Calculated properties

When CoCuAl [Pm] is calculated with DFT-PBE, the net magnetization is 0.20 μB/atom.